Computed values

| Formula | Case | Method | Remark | Electron-impact ionization rate coefficient (Maxwellian electrons, kT = 2 eV) [m³/s] | Electron-impact ionization rate coefficient (Maxwellian electrons, kT = 3 eV) [m³/s] | Electron-impact ionization rate coefficient (Maxwellian electrons, kT = 5 eV) [m³/s] | Electron-impact ionization rate coefficient (Maxwellian electrons, kT = 10 eV) [m³/s] |
|---|---|---|---|---|---|---|---|
| gaseous YCp | name: (cyclopentadienyl)yttrium | binary-encounter-Bethe (BEB) theory on Hartree-Fock orbitals with an ωB97M-V threshold | not checked against measurements; Hartree-Fock's electronic state may differ from DFT's; a ground state's spin is unsure | 5.4e-15 | 1.9e-14 | 6e-14 | 1.8e-13 |
| gaseous SnMe4 | name: tetramethyltin | binary-encounter-Bethe (BEB) theory on Hartree-Fock orbitals with an ωB97M-V threshold | not checked against measurements | 5.4e-16 | 4e-15 | 2.5e-14 | 1.2e-13 |
| gaseous Mo(acac)2 | name: bis(acetylacetonato)molybdenum | binary-encounter-Bethe (BEB) theory on Hartree-Fock orbitals with an ωB97M-V threshold | not checked against measurements; Hartree-Fock's electronic state may differ from DFT's | 1.2e-15 | 7.5e-15 | 4.2e-14 | 2.1e-13 |
| gaseous Nb(OMe) | name: methoxoniobium | binary-encounter-Bethe (BEB) theory on Hartree-Fock orbitals with an ωB97M-V threshold | not checked against measurements; Hartree-Fock's electronic state may differ from DFT's | 1.5e-15 | 6.7e-15 | 2.7e-14 | 9.6e-14 |
| gaseous FeCpCl | name: chloro(cyclopentadienyl)iron | binary-encounter-Bethe (BEB) theory on Hartree-Fock orbitals with an ωB97M-V threshold | not checked against measurements; Hartree-Fock's electronic state may differ from DFT's | 5.4e-16 | 3.9e-15 | 2.3e-14 | 1.1e-13 |
| gaseous NBr2 | name: nitrogen dibromide | binary-encounter-Bethe (BEB) theory on Hartree-Fock orbitals with an ωB97M-V threshold | not checked against measurements | 2.7e-16 | 2.2e-15 | 1.4e-14 | 7e-14 |
| gaseous BH2F | name: fluoroborane | binary-encounter-Bethe (BEB) theory on Hartree-Fock orbitals with an ωB97M-V threshold | not checked against measurements | 2.4e-17 | 2.8e-16 | 2.5e-15 | 1.7e-14 |
| gaseous IrHCl3 | name: trichlorohydridoiridium | binary-encounter-Bethe (BEB) theory on Hartree-Fock orbitals with an ωB97M-V threshold | not checked against measurements; its ionization threshold is unsure; Hartree-Fock's electronic state may differ from DFT's | 2.1e-16 | 2.1e-15 | 1.6e-14 | 9.1e-14 |
| gaseous MoCpBr2 | name: dibromo(cyclopentadienyl)molybdenum | binary-encounter-Bethe (BEB) theory on Hartree-Fock orbitals with an ωB97M-V threshold | not checked against measurements; Hartree-Fock's electronic state may differ from DFT's | 9.4e-16 | 6.6e-15 | 3.8e-14 | 1.8e-13 |
| gaseous WOCl4 | name: tetrachlorooxotungsten | binary-encounter-Bethe (BEB) theory on Hartree-Fock orbitals with an ωB97M-V threshold | not checked against measurements; Hartree-Fock's electronic state may differ from DFT's | 1.7e-16 | 1.9e-15 | 1.6e-14 | 9.9e-14 |
| gaseous IrF2Cl | name: chlorodifluoroiridium | binary-encounter-Bethe (BEB) theory on Hartree-Fock orbitals with an ωB97M-V threshold | not checked against measurements; Hartree-Fock's electronic state may differ from DFT's | 8.8e-17 | 9.5e-16 | 7.9e-15 | 5e-14 |
| gaseous PtI2 | name: platinum diiodide | binary-encounter-Bethe (BEB) theory on Hartree-Fock orbitals with an ωB97M-V threshold | not checked against measurements; its ionization threshold is unsure; Hartree-Fock's electronic state may differ from DFT's | 8.5e-16 | 5.8e-15 | 3.2e-14 | 1.4e-13 |